Computed values

Compound  Space group  Case  Method  Remark  Surface energy σ [J m⁻²]
MgNi (212)  P4/mmm  non-spin-polarized  r2SCAN  -  1.56
Sc3B4S (01-15)  R-3m  -  r2SCAN  -  1.82
CaPt2Be2  I4/mmm  (001) surface  LDA  -  1.32
LiMoOCl2F3 (001)  P-1  -  r2SCAN+rVV10  -  0.13
Ni11BeGe4 (112)  I41/amd  non-spin-polarized  r2SCAN  -  1.62
Ta6O (111)  P-1  -  r2SCAN  -  2.50
MoGeSi (2-1-11)  P3212  -  r2SCAN  -  1.66
RaNbO3 (310)  Pm-3m  -  r2SCAN  -  1.27
RbPbF3  R3c  (11-20) surface  r2SCAN+rVV10  -  0.28
wurtzite ZnS  P63mc  (10-10) surface  r2SCAN  -  0.50
W2Re2Al3  I4/mmm  (001) surface  r2SCAN  -  1.67
SrCo2Ga3Al6 (30-31)  P6/mmm  non-spin-polarized  r2SCAN  -  1.33
ScGaTi2Sn2Nb2O16 (011)  P2  -  r2SCAN  -  1.30
Cu2Be13Te14 (11-20)  R3m  -  r2SCAN+rVV10  -  0.55
NiAs-type BeTe (10-10)  -  -  r2SCAN+rVV10  perhaps lowered by a distortion  0.30
perovskite HoCrO3 (100)  -  -  r2SCAN+U  -  1.84
SeO2  P42/mbc  (401) surface  r2SCAN  perhaps lowered by a distortion  0.32
Pd5Zn2  I4/mmm  (110) surface  LDA  -  1.91
Li6Cd5SnSb4 (2-12)  P1  -  r2SCAN+rVV10  -  0.58
ErNi6Si4 (30-31)  P-6m2  non-spin-polarized  r2SCAN  -  1.88
LiBa4Ge2ON5 (11-1)  P1  -  r2SCAN  -  0.76
RbGe  P-43n  (100) surface  r2SCAN+rVV10  -  0.32
Na2BeF4  Ama2  (111) surface  r2SCAN  -  0.46
NiZnAl4 (100)  P4/mmm  non-spin-polarized  r2SCAN  -  1.44